1. Li7O2Cl3 (space group #139), 3 GPa: rSCAN volume 12 Å3/atom
2. Ga5PN2Sb2 (space group R3m): r2SCAN E_f 0.0 eV/atom
3. Sr4In6O12Te (space group #217): LC-ωPBE bulk modulus K 68 GPa
4. W8Al3C (space group #89): r2SCAN E_f 0.3 eV/atom
5. BaSe2S (space group #9): PBEsol (remark: without LO-TO splitting) maximum zone-center phonon frequency (no LO-TO splitting) 320 1/cm
6. Zn5S4Te (space group #156), uniaxially strained by -3% along [1-100], zero transverse strain: PET-OMAD-S (machine-learned potential) (remark: without LO-TO splitting) maximum zone-center phonon frequency (no LO-TO splitting) 354 1/cm
7. LaAuGa6 (space group #123), +2% (100) biaxial strain: HSE06 volume 20 Å3/atom
8. HfTaW4 (space group #65): HSE06 E_f 0.0 eV/atom
9. HfSeH2 (space group #160), -2.25% equibiaxial strain in (0001), other strain components zero: BLYP lowest zone-centre optic mode frequency (negative when imaginary) 163.5 1/cm
10. CaPdRuSi2 (space group I-4m2): PBEsol electronic density of states near the Fermi level (within about 0.2 eV) 0.346 states/eV per atom, modulus of rigidity (Hill average) 78.18 GPa, isotropic Young's modulus in the Voigt–Reuss–Hill (VRH) scheme 195.5 GPa, C11 232.0 GPa, C12 101.7 GPa, C13 77.02 GPa
11. RbAu3Te2 (space group P-3m1): optPBE-vdW (remark: doubtful: it relaxed to a cell whose proportions differ from the given one's by over 8%) average electron effective mass 0.30 m_0
12. Ca10CuAg (space group I4/mmm), +2.4% biaxial strain in the (110) plane: r2SCAN volume 37 Å3/atom
13. Rb2H2S (space group #15): SevenNet-l3i5+D3(BJ) (machine-learned potential) (remark: without LO-TO splitting) maximum zone-center phonon frequency (no LO-TO splitting) 4236 1/cm
14. Mg3Cu2 (space group #164): r2SCAN electronic density of states near the Fermi level (within about 0.2 eV) 0.446 states/eV per atom, polarization-averaged intraband plasma energy 7.283 eV, ab-plane unscreened plasma frequency 7.232 eV, c-axis Drude plasma frequency 7.383 eV, product of resistivity and electron mean free path, averaged over directions 8.782 10⁻¹⁶ Ω m², ρλ perpendicular to the c-axis 9.131 10⁻¹⁶ Ω m²
15. SnSi7 (space group #25), 0.5 GPa: r2SCAN lowest zone-centre optic mode frequency (negative when imaginary) 86.95 1/cm, Tr(κL)/3 at 300 K 45.47 W/m-K, direction-averaged lattice contribution to the thermal conductivity at 300 K with every element isotopically pure 49.36 W/m-K
16. tetragonal BaPbO3 (space group #140), +1% (100) biaxial strain: PBE0 computed band gap 1.0 eV